We ran rVV10 on AuAsSe (Cm) (on the lattice of AuAsTe) and found that its computed bandgap energy is 0.0 eV. When Zr2Ti2GeSi (#99) is calculated with HISS, the DOS within ~0.2 eV of EF is 0.612 states/eV per atom, the shear modulus (VRH average) is 69.61 GPa, the Hill-averaged Young's modulus is 179.9 GPa, the C11 is 207.1 GPa, the C12 is 104.8 GPa and the C13 is 96.97 GPa.